Computed values

Formula; Space group; Case; measured; Theory; Remark; Result
LiTaSiO5; Cc, monoclinic; -; -; r2SCAN meta-GGA; -; "shear elastic modulus 59 GPa; Young's modulus 151 GPa"
KAs2BrCl6; Ima2; -; -; r2SCAN+rVV10; -; "D_calc 2.65 g/cc; energy relative to competing phases 21 meV/atom; cohesive energy of the solid 2.75 eV per atom"
Pb2Cu5O8; Imm2, orthorhombic; -; -; r2SCAN meta-GGA; -; "D_calc 6.93 g/cc; energy relative to competing phases 63 meV/atom; cohesive energy of the solid 4.00 eV per atom"
Eu3PI3; Cc, monoclinic; -; -; r2SCAN+rVV10; -; mean atomic volume 33.2 A^3/atom
BaGdCuSe3; Cmcm, orthorhombic; -; -; DFT (PBE); -; net magnetization 0.00 μ_B/atom
Be2C3N6H3(NH2); P1, triclinic; -; -; DFT (PBE); -; formation enthalpy -0.30 eV per atom
NaNi2BeAs; P4/nmm, tetragonal; -; -; r2SCAN+rVV10; -; mean atomic volume 13.6 A^3/atom
Li4ZnIrO6; C2; -; -; HSE06 hybrid DFT; -; "calculated E_g^dir 1.90 eV; D_calc 5.80 g/cc"
A-site-ordered perovskite YCu3Fe4O12; -; -; -; r2SCAN+U; -; "D_calc 5.78 g/cc; energy relative to competing phases 24 meV/atom"
NiSbSe; P213, cubic; -; -; DFT (PBE); -; "shear elastic modulus 47 GPa; Young's modulus 121 GPa"
NbBAs; P63/mmc, hexagonal; -; -; DFT (PBE); -; mean atomic volume 13.6 A^3/atom
BaTe3; P-421m; -; -; r2SCAN+rVV10; -; mean atomic volume 35.0 A^3/atom
Li4BeN2; Cm; -; -; r2SCAN meta-GGA; -; "D_calc 1.81 g/cc; cohesive energy of the solid 3.41 eV per atom"
BaVF4; Cmc21, orthorhombic; -; -; r2SCAN+U; -; "D_calc 4.72 g/cc; energy relative to competing phases -9 meV/atom"
zinc chloride; I41/amd, tetragonal; -; ZnCl2 (phase not stated): formation enthalpy -415.05 kJ/mol (298.15 K); r2SCAN meta-GGA; -; formation enthalpy -1.29 eV per atom
(H3O)Cs3(SO4)2·H2O; Cm, monoclinic; -; -; r2SCAN meta-GGA; -; mean atomic volume 17.1 A^3/atom
lithium thiogallate; I-42d, tetragonal; -; LiGaS2 (Pna21): band gap 4.15 eV, density 2.94 g/cm³ (calculated X-ray density); r2SCANh; -; "calculated E_g^dir 4.29 eV; D_calc 2.92 g/cc; energy relative to competing phases -105 meV/atom"
K2TiS3; C2/c, monoclinic; without spin polarization; -; DFT (PBE); -; calculated bandgap 1.20 eV
NaAsSeS; Cc, monoclinic; -; -; r2SCAN meta-GGA; -; "D_calc 3.45 g/cc; energy relative to competing phases -13 meV/atom; cohesive energy of the solid 3.05 eV per atom"
YNiCuSi2; I-4m2, tetragonal; -; -; r2SCAN meta-GGA; -; net magnetization 0.00 μ_B/atom
Ba4Mo13O14N7; Pmna; -; -; r2SCAN meta-GGA; -; bulk modulus 224 GPa
LiLaAu4O8; Pmm2, orthorhombic; -; -; r2SCAN meta-GGA; -; calculated E_g^dir 1.45 eV
Na3Fe2O6; P1; -; -; r2SCAN meta-GGA; the magnetic order is undecided; net magnetization 0.09 μ_B/atom
LuAuSe2; Pnnm, orthorhombic; -; -; r2SCAN+rVV10; -; mean atomic volume 24.1 A^3/atom